DFT results

Crystal & Symmetry & System & expt. & Method & Result \\
\hline
PbLaBiO6 & P312 & - & - & r2SCAN & net spin moment 0.0 μB per atom \\
cubic Eu3Li3O12Te2 & Ia-3d, #230 & - & - & r2SCAN & enthalpy of formation -2.3 eV/atom \\
rhombohedral Ir9LaO30Rb10 & R-3m, #166 & - & - & HSE06 & theoretical bandgap 1.2 eV \\
monoclinic Mg7Sc14Se4Te28Zr2 & Cm, #8 & no spin & - & r2SCAN+rVV10 & enthalpy of formation -1.3 eV/atom \\
tetragonal Cr4N5Zr & I4/m, #87 & - & - & r2SCAN & shear modulus 165 GPa; elastic modulus (E) 403 GPa \\
triclinic Cs8GeHf2O35TeTi11Zr2 & P1, #1 & - & - & r2SCAN & enthalpy of formation -3.0 eV/atom \\
tetragonal SbW3 & P4/nmm, #129 & - & - & r2SCAN & crystal density 14.93 g/cm³; ΔE vs. competing phases 153 meV atom⁻¹; cohesive energy 6.46 eV/atom; DOS(E_F) 0.28 per eV per atom \\
PbBr2 & Pca21 & - & PbBr2 (PbCl2 type, Pnma): formation enthalpy = -66.2 kcal/mol (298 K) & HSE06+D3 & enthalpy of formation -1.0 eV/atom \\